hydroxylated (101) face of α-cristobalite SiO$_{2}$ with 4.9 OH nm⁻² present as single silanols, band of the O-H stretch of hydrogen-bonded OH bonded to Si (one mode per cell) at the reacting site after the step Hf-O-H* + Ti(OMe)4 → Hf-O-Ti(OMe)3* + MeOH (earlier: HfCl4 binds at O-H and loses Cl as HCl, then H2O replaces the grafted group's Cl with OH, releasing HCl (three times)), 1.6 nm² surface cell by DFT (PBEsol) (remark: not checked against measurements; the product may have lower forms) -> integrated IR absorption intensity per cell, polarised along the surface normal 440 km/mol